Computed values

| Crystal | Space group | Case | Functional | Remark | Result |
|---|---|---|---|---|---|
| trigonal Al2C3Ta | P-3m1, #164 | - | WC | - | density of electronic states g(E) within roughly 0.2 eV on either side of the Fermi level 0.304 states/eV per atom |
| orthorhombic CrHf2N3 | Immm, #71 | - | DFT-LDA | - | density of electronic states g(E) within roughly 0.2 eV on either side of the Fermi level 0.332 states/eV per atom; spin polarization ratio near the Fermi energy -26.69 %; highest spin moment of any atom 2.187 Bohr magnetons |
| tetragonal AuNiZn4 | P4/mmm, #123 | constrained to the Pt4NiAu lattice | LDA (VWN) | - | density of electronic states g(E) within roughly 0.2 eV on either side of the Fermi level 0.374 states/eV per atom |
| Zr2SSeTe2 | P3m1 | +1% uniaxial strain along [11-20] | rVV10 | - | density of electronic states g(E) within roughly 0.2 eV on either side of the Fermi level 0.225 states/eV per atom; energy relative to the unstrained structure 0.621 meV/atom; uniaxial stress (tension positive) 0.750 GPa |
| cubic GaNb6Ni | Pm-3, #200 | - | r²SCAN | - | density of electronic states g(E) within roughly 0.2 eV on either side of the Fermi level 1.365 states/eV per atom |
| BaAu3Si | R3m | - | HSE | - | density of electronic states g(E) within roughly 0.2 eV on either side of the Fermi level 0.268 states/eV per atom |
| monoclinic SnTe6Ti | Pm, #6 | - | rVV10 | - | density of electronic states g(E) within roughly 0.2 eV on either side of the Fermi level 0.531 states/eV per atom |
| Sr2PdGa3 | Pmm2 | - | r²SCAN | - | density of electronic states g(E) within roughly 0.2 eV on either side of the Fermi level 0.547 states/eV per atom; intraband plasma frequency ω_p (isotropic average) 4.257 eV; directionally averaged resistivity–mean free path product 17.48 10⁻¹⁶ Ω m² |
| tetragonal AuInNi2 | P4/mmm, #123 | - | OFR2 | - | density of electronic states g(E) within roughly 0.2 eV on either side of the Fermi level 0.330 states/eV per atom |
| tetragonal CaIr2Zr2 | I4/mmm, #139 | ε_biax = +1.5% in the (001) plane | HSE | - | density of electronic states g(E) within roughly 0.2 eV on either side of the Fermi level 0.582 states/eV per atom; energy relative to the unstrained structure 5.165 meV/atom; mean in-plane stress σ_∥ (positive = tensile) 2.333 GPa |
| tetragonal Al3CuNiRu | P4mm, #99 | - | WC+SOC | - | density of electronic states g(E) within roughly 0.2 eV on either side of the Fermi level 0.385 states/eV per atom |
| tetragonal C3Ge2Si5 | I-4m2, #119 | - | optB88-vdW | - | density of electronic states g(E) within roughly 0.2 eV on either side of the Fermi level 0.166 states/eV per atom |
| cubic Ni2Ta | Fd-3m, #227 | - | WC | - | density of electronic states g(E) within roughly 0.2 eV on either side of the Fermi level 1.421 states/eV per atom |
| trigonal Al2NTi6 | P-3m1, #164 | - | HSE | - | density of electronic states g(E) within roughly 0.2 eV on either side of the Fermi level 0.675 states/eV per atom |
| tetragonal AgNTi2Zr | P4/mmm, #123 | uniaxial strain ε = +1% along [110] | r²SCAN | - | density of electronic states g(E) within roughly 0.2 eV on either side of the Fermi level 0.789 states/eV per atom; energy relative to the unstrained structure 1.063 meV/atom; uniaxial stress (tension positive) 2.319 GPa |
| orthorhombic As2Ca | Cmcm, #63 | - | HSE | doubtful | density of electronic states g(E) within roughly 0.2 eV on either side of the Fermi level 0.128 states/eV per atom |